Task: estimate the GGA-PBE result for Ca2ZnGe3H2 in Pm.
Answer: smallest first-neighbour distance of zinc 1.748 angstrom and distance from zinc to the furthest atom in its first coordination sphere 1.748 angstrom

Task: estimate the GGA-PBE result for CdZnGa4O8 in C2/m.
Answer: smallest first-neighbour distance of zinc 2.106 angstrom and distance from zinc to the furthest atom in its first coordination sphere 2.191 angstrom